DFT results

With GGA-PBEsol, we obtain for a neutral missing gallium atom in rhombohedral Fe4GaGe3 (R3, #146) (32-atom cell, chemical potentials of the pure elements) a defect formation energy of 2.1 eV.